crystal & space group & theory & calculated Vickers hardness (empirical relation) [GPa] & longitudinal sound velocity v$_l$ (polycrystalline) [km/s] & transverse acoustic velocity v$_T$ in polycrystalline form [km/s] & Debye temperature derived from elastic moduli [K] \\
\hline
B$_2$PN & #8 & DFT-LDA & 31.31 & 12.54 & 7.952 & 1279 \\
In$_4$AsP$_3$ & #215 & r2SCAN+rVV10 & 4.925 & 4.720 & 2.559 & 286.4 \\
GaAl$_3$Sb$_3$As & #6 & DFT (PBEsol) & 4.628 & 4.679 & 2.619 & 287.7 \\
Al$_5$GaN$_4$AsP & #143 & DFT (PBEsol) & 10.71 & 7.850 & 4.377 & 606.3 \\